Simulation summary

[DFT (r2SCAN)] cubic tungsten (#229), in tension along [210], other stresses relaxed: bond length d of the most stretched W–W pair at a tensile strain of 12.5% = 3.489 Å, bond length d of the most stretched W–W pair at a tensile strain of 15% = 3.573 Å